Simulation summary

DFT (LDA) gives Sc5CCl8 (C2/m) an electronic density of states near the Fermi level (within about 0.4 eV) of 0.374 states/eV per atom.
hybrid DFT (HSE06) gives the GaBi2 (110) surface (I4/mmm) (13.2 Å slab) an electronic density of states near the Fermi level (within about 0.2 eV) of 0.344 states/eV per atom.
HISS predicts that Fe3Ir8 (C2/m) has a magnetic moment per atom of 1.00 μB per atom.
optB88-vdW predicts that neutral antimony on the phosphorus site (SbP) in Ti4N2PSb (P-6m2) (32 atoms/cell) has an electronic density of states near the Fermi level (within about 0.4 eV) of 0.512 states/eV per atom.
DFT-PBEsol gives Mg substituting for Co in Ca3ScCoO6 (R-3c) (1 in 4) (remark: doubtful) a calculated largest gap near E_F of 1.589 eV.
hybrid DFT (HSE06) predicts that a film with its surfaces parallel to the (010) planes of Co2Ni3As2 (around 11 Å in thickness, indices relative to the ordered structure's axes, outermost Co exchanged for Fe) has an electronic density of states near the Fermi level (within about 0.2 eV) of 0.299 states/eV per atom, a spin polarisation of the electronic states near the Fermi level of 10.97 % and a highest spin magnetic moment among all atomic sites of 3.148 Bohr magnetons.
hybrid DFT (HSE06) predicts that Sc3AsTe2 (C2/c) has an electronic density of states near the Fermi level (within about 0.4 eV) of 0.437 states/eV per atom.
DFT-PBEsol gives a neutral nitrogen-site vacancy (VN) (site 1 of 2) in Ti4N3 (I4/mmm) (35 atoms/cell) an electronic density of states near the Fermi level (within about 0.4 eV) of 0.598 states/eV per atom.
r2SCAN+D3(BJ)-ATM gives CuAl7 (Fm-3m) an electronic density of states near the Fermi level (within about 0.4 eV) of 0.340 states/eV per atom.
DFT (r2SCAN) gives a zinc substitutional on gold (ZnAu) (site 2 of 4) in Au4AgCu2Sn5 (P3m1) (1 in every 12 substituted) a substitution energy of 0.46 eV.
SG4 predicts that Zr2InAl (Pmmm) has an electronic density of states near the Fermi level (within about 0.2 eV) of 0.743 states/eV per atom, an average v_F of 3.995 10⁵ m/s, a Voigt–Reuss–Hill shear modulus of 53.52 GPa, a VRH Young's modulus of 137.7 GPa, a Poisson's ratio ν_H in the Hill approximation of 0.286 and a polycrystalline P-wave velocity of 5.166 km/s.
DFT-PBEsol predicts that the Co5Pd (10-10) surface (P-3m1) (4.4 Å slab) has a vacuum work function of 4.76 eV.
DFT (r2SCAN) predicts that Fe2Co5Ni5 (C2/m) has an electronic density of states near the Fermi level (within about 0.4 eV) of 0.775 states/eV per atom, a spin polarisation of the electronic states near the Fermi level of -65.18 % and a highest spin magnetic moment among all atomic sites of 3.041 Bohr magnetons.
HISS predicts that a neutral strontium-site vacancy (VSr) in Sr2Cu4GeP3 (P-4m2) (40 atoms/cell) has an electronic density of states near the Fermi level (within about 0.4 eV) of 0.264 states/eV per atom.
r2SCAN+rVV10 gives the (100) surface of Cs2NiPo2 (Immm) (7.9 Å film) a specific surface energy of 0.48 J/m2.
vdW-DF3-opt1 gives neutral ruthenium on the titanium site (RuTi) in Ba2TiRuO6 (Fm-3m) (40 atoms/cell) an electronic density of states near the Fermi level (within about 0.4 eV) of 0.608 states/eV per atom.